DFT results

Q: What does r2SCAN give for an O atom (bonded to 1 In, 2 Ga and 1 Zn; 2.94 Å from the defect) at an O vacancy holding two H (charge +2; as one H on metal and a hydroxyl; the missing O was bonded to 3 In and 1 Ga; nearest metals In at 2.1 Å, In at 2.2 Å, Ga at 2.3 Å, In at 2.4 Å and Ga at 3.4 Å) in amorphous form of InGaZnO4 (remark: not checked against measurements; a learned potential made the glass; without the cell's charged background, about 0.2 eV higher per unit of positive charge; with the core hole its sign may differ)?
A: The initial-state O 1s binding energy relative to the average for oxygen in the defect-free film is 0.24 eV and the initial-state chemical shift of the O 1s XPS binding energy from the same atom's defect-free value is -0.23 eV.